Computed values

Calculations on the reaction Si2H6(g) → SiH3* + SiH3* (dissociative adsorption) at two bonded surface atoms (bare Si and bare Si) on H-covered Si(110) surface, apart from the reacting sites (1.25 nm² cell) with transition-state theory on HSE06-D3(BJ)//r2SCAN+rVV10 with a CCSD(T) cluster correction (remark: r2SCAN+rVV10 missed its lab check on barriers) yield a log10 of the rate constant of crossing the barrier in s⁻¹ (from the adsorbed state, 800 °C) of 9.9 and a log10 of the rate constant of crossing the barrier in s⁻¹ (from the adsorbed state, 1000 °C) of 10.3.
With transition-state theory on HSE06-D3(BJ)//r2SCAN+rVV10, we obtain for the reaction O-H* + SiMe3(OEt) → O-SiMe3* + EtOH (first ligand exchange) on a-SiO2 with 4.1 OH/nm² (1.45 nm² cell) (remark: r2SCAN+rVV10 missed its lab check on barriers; one patch of a glass that a learned potential made) a log10 of the rate constant of crossing the barrier in s⁻¹ (from the adsorbed state, 100 °C) of -7.0, a log10 of the rate constant of crossing the barrier in s⁻¹ (from the adsorbed state, 200 °C) of -3.1, a log10 of the rate constant of crossing the barrier in s⁻¹ (from the adsorbed state, 300 °C) of -0.5 and a log10 of the rate constant of crossing the barrier in s⁻¹ (from the adsorbed state, 400 °C) of 1.3.